PtNi₂F₆ in #136; r2SCAN+U; modulus of rigidity (G): 19 GPa; E: 53 GPa